First-principles data

Task: estimate the r2SCAN meta-GGA result for ScNiRhAu (Pmmm).
Answer: plasma frequency ω_p 3.98 eV, v_F,rms 3.43 ×10⁵ m/s, resistivity–mean free path product (ρλ) 12.6 ×10⁻¹⁶ Ω m², minimum unscreened plasma frequency 3.77 eV, max. plasma freq. 4.17 eV and ρ × λ (best axis) 11.4 ×10⁻¹⁶ Ω m²

Q: What does r2SCAN meta-GGA give for Pd8CuGa2 (Immm)?
A: The plasma frequency ω_p is 4.12 eV, the v_F,rms is 4.23 ×10⁵ m/s, the resistivity–mean free path product (ρλ) is 14.1 ×10⁻¹⁶ Ω m², the minimum unscreened plasma frequency is 4.11 eV, the max. plasma freq. is 4.12 eV and the ρ × λ (best axis) is 13.4 ×10⁻¹⁶ Ω m².